Simulation summary

thermal atomic layer deposition of Mo on Mo(110) from MoOCl4 and Zn(C2H5)2, with MoOCl4 dosed first, doses: 10 Pa for 2 s then 100 Pa for 10 s, with 5 s purges / a mean-field microkinetic model on r2SCAN+rVV10//rev-vdW-DF2 (worse than guessing on published processes) (remark: this model missed its lab check; saturation is unsure, as dense layers rebuild the surface; no growth of Mo, with solid MoO2 favoured; that may be false, as this functional puts deposition too far uphill) / net Mo gain per ALD cycle at a substrate temperature of 100 °C 0.00 atoms/nm² / net Mo gain per ALD cycle at a substrate temperature of 200 °C 0.00 atoms/nm² / net Mo gain per ALD cycle at a substrate temperature of 300 °C 0.00 atoms/nm² / net Mo gain per ALD cycle at a substrate temperature of 400 °C 0.00 atoms/nm²
thermal ALD cycle MoO2Cl2 → purge → SiH3CH3 → purge for Mo3Si on the Si-terminated (110) surface of Mo3Si, doses: 10 Pa for 2 s then 100 Pa for 10 s, with 5 s purges / a mean-field microkinetic model on RPBE//rev-vdW-DF2 (worse than guessing on published processes) (remark: this model missed its lab check; some by-products' volatility is assumed; saturation is unsure, as dense layers rebuild the surface; no growth of Mo3Si, with solid C favoured; that may be false, as this functional puts deposition too far uphill; not yet steady) / net Mo gain per ALD cycle at a substrate temperature of 200 °C 0.025 atoms/nm² / net Si gain per ALD cycle at a substrate temperature of 200 °C 0.049 atoms/nm²
thermal AB-cycle ALD of MoSi2 (A = MoO2Br2, B = SiH4) on Si-terminated tetragonal MoSi2(112), doses: 10 Pa for 2 s then 100 Pa for 10 s, with 5 s purges / a mean-field microkinetic model on rev-vdW-DF2 (worse than guessing on published processes) (remark: this model missed its lab check; some by-products' volatility is assumed; saturation is unsure, as dense layers rebuild the surface; no growth of MoSi2, with solid SiO2 favoured; that may be false, as this functional puts deposition too far uphill) / net Mo gain per ALD cycle at a substrate temperature of 400 °C 0.00 atoms/nm² / net Si gain per ALD cycle at a substrate temperature of 400 °C 0.00 atoms/nm²